DFT results

Compound, Space group, Theory, Remark, Mean electron effective mass [electron masses]
Ca4BaSe5, C2/m, DFT (r2SCAN), doubtful, 0.41